Calculated properties

compound; symmetry; case; functional; remark; magnetic moment per atom [μ_B/atom]
tetragonal CrRaS2; P4/nmm, No. 129; ferromagnetically ordered; DFT-r2SCAN; -; 1.0
trigonal Gd2BaSe3; P-3m1, No. 164; -; DFT-r2SCAN; not the ground state; 2.4
tetragonal Co2RhMgC; P4/mmm, No. 123; -; DFT-PBEsol; -; 0.2
orthorhombic RhCo5Mo2; Amm2, No. 38; (010)-plane biaxial strain: +2%; DFT-r2SCAN; -; 0.5
trigonal IrFeBaO6; P312, No. 149; 1.5 GPa; PBEsol+SOC; -; 0.1
monoclinic HgMnF2; C2/m, No. 12; (001)-plane biaxial strain: +3%; MGGAC; -; 0.0
orthorhombic MnMg2Se3; Imm2, No. 44; FM configuration; MS-PBEl; -; 0.8
monoclinic Au2UBa2S5; C2/m, No. 12; -; optB88-vdW+U+SOC; -; 0.2
UIr2Ge2; I4/mmm; +3% biaxial strain in the (001) plane; DFT (LDA); not the ground state; 0.4
orthorhombic chromium sesquioxide (Cr2O3); Immm, No. 71; FM configuration; DFT (LDA); -; 1.2
trigonal VW2S5Te; P3m1, No. 156; fixed W2ZrS5Te cell; SCAN+rVV10; -; 0.1
BaMnOsO6; P312; -; PBEsol+U; -; 0.6
rhombohedral SnCrCs4Br12; R-3m, No. 166; -; r2SCAN+rVV10; -; 0.1
FeRh2In; P4/mmm; -; SCAN+rVV10; -; 1.1
tetragonal Co6Ca2As5; I4/mmm, No. 139; -; DFT-PBE; -; 0.1
Ba2FeNbO6; P4/mmm; P4/mmm order with 33% unlike pairs; DFT-r2SCAN; -; 0.5